Simulation summary

We ran DFT (r2SCAN) on Au3CuSn4 (No. 10) and found that its average distance from Sn to its 6 nearest neighbors is 2.839 Å.